DFT results

At the GGA-PBEsol level, rhombohedral Hg<sub>4</sub>Zn<sub>3</sub>Se<sub>2</sub>Te<sub>5</sub> (No. 160) ((11-20)-plane biaxial strain: +2.4%) shows a lowest zone-center optical phonon frequency (negative if imaginary) of 15.71 cm⁻¹. At the GGA-PBEsol level, FeB-type TiSi (Pnma) (+1% biaxial strain in the (001) plane, other dimensions held) shows a density of states within about 0.2 eV of the Fermi energy of 0.302 states/eV per atom, an E<sub>strain</sub> of 3.316 meV per atom and a direction-averaged in-plane stress σ<sub>ip</sub> (positive for tension) of 3.594 GPa. At the optB88-vdW level, ZrPt2SSe5 (P3m1) shows a ΔH<sub>f</sub> of -0.74 eV/atom. At the DFT-LDA level, ZrAuPdAl (F-43m) shows a ΔH<sub>f</sub> of -0.72 eV/atom. At the MACE-MPA-0 (machine-learned potential) level, hexagonal Sc<sub>3</sub>ZnN (No. 176) (remark: without LO-TO splitting) shows an ω<sub>max</sub>(Γ) of 483 cm⁻¹. According to optB88-vdW, monoclinic ordered W<sub>0.75</sub>Mo<sub>0.25</sub>SO (No. 6) (-2% uniaxial deformation along [100]) has a calculated electronic band gap of 0.82 eV. At the PET-OMat-S (machine-learned potential) level, Cu2Ga2Al (P-3m1) shows a lowest zone-center optical phonon frequency (negative if imaginary) of 87.49 cm⁻¹. According to GFN1-xTB (tight binding), orthorhombic CSi<sub>3</sub> (No. 59) has a lowest zone-center optical phonon frequency (negative if imaginary) of 123.7 cm⁻¹. At the optB88-vdW level, orthorhombic TiW<sub>3</sub>B<sub>4</sub> (No. 25) shows a density of states within about 0.2 eV of the Fermi energy of 0.348 states/eV per atom. According to GGA-PBEsol, tetragonal CuIn<sub>2</sub>AsS<sub>2</sub> (No. 119) (remark: doubtful) has a direction-averaged lattice contribution to the thermal conductivity at 300 K of 6.209 W m-1 K-1, a c-axis lattice thermal conductivity at 300 K of 4.303 W m-1 K-1 and an average lattice thermal conductivity of the isotopically pure crystal at 300 K of 6.224 W m-1 K-1. At the SevenNet-0 (machine-learned potential) level, orthorhombic VB (No. 62) (remark: without LO-TO splitting) shows an ω<sub>max</sub>(Γ) of 763 cm⁻¹. According to PET-OMat-S (machine-learned potential), cubic In<sub>3</sub>BN<sub>4</sub> (No. 215) has a G<sub>Hill</sub> of 78.10 GPa, a Young's modulus E in the Hill approximation of 200.0 GPa, a C<sub>11</sub> of 222.5 GPa, a C<sub>12</sub> of 116.7 GPa, a C<sub>44</sub> of 101.4 GPa and a Poisson's ratio (Hill) of 0.281.